First-principles data

compound & symmetry & theory & result \\
\hline
Sr2Pd4CuSn3 & P-4m2 & r²SCAN & electrons per atom (filled shells, Sn 5p) 3.0; band centre from the Fermi level (filled shells, Sn 5p) -2.72 eV \\
VAsTe & Immm & r²SCAN & quadrupole coupling size (As) 70.3 MHz; highest NQR line (As) 35.2 MHz; field gradient Vzz (Te) -7.57 ×10²¹ V/m²; field gradient's asymmetry (Te) 0.82 \\
ScHfNb2C4 & R3m & r²SCAN & mean Bader basin volume (Sc) 9.0 Å³; mean Bader basin volume (Hf) 10.9 Å³; mean Bader basin volume (Nb) 11.0 Å³; mean Bader basin volume (C) 13.2 Å³ \\
pyrite-type rhodium diselenide & Pa-3 & r²SCAN & colour CIELAB (L*) 72; colour CIELAB (a*) -6; colour CIELAB (b*) -4; colour CIELAB (C*) 7 \\
Cs3Ba2PuO6 & C2/m & r2SCAN+U & mean Bader basin volume (Cs) 32.5 Å³; mean Bader basin volume (Ba) 25.0 Å³; mean Bader basin volume (Pu) 15.2 Å³; mean Bader basin volume (O) 16.4 Å³ \\
K3Sc3TiS8 & R-3m & r²SCAN & electron density of states mass 1.9 m_e; effective density of conduction states at 300 K 6.5e+19 per cm³; distance to the next conduction band 0.05 eV; hole mass 0.68 m_e; hole density of states mass 1.8 m_e; effective density of valence states at 300 K 6.1e+19 per cm³ \\
La2Au3SnGe4 & P-4m2 & r²SCAN & width of hyperbolic range 0.00 eV; mean interband ε2 from 800 to 2500 nm 40 \\
SrCuGe & I4_1md & r²SCAN & bulk modulus 60 GPa \\